Simulation summary

We ran LDA on Al$_{2}$NiCu$_{5}$ (Pn$\bar{3}$m) (remark: doubtful: it includes the strain energy of another functional's geometry) and found that its energy of mixing from Cu3Al and Ni3Al in the Fm-3m structure is -20.03 meV/atom.
When Al$_{4}$Ni$_{5}$Cu$_{7}$ (P$\bar{4}$3m) is calculated with LDA (remark: doubtful: it includes the strain energy of another functional's geometry), the energy of mixing from Cu3Al and Ni3Al in the Fm-3m structure is -42.93 meV/atom.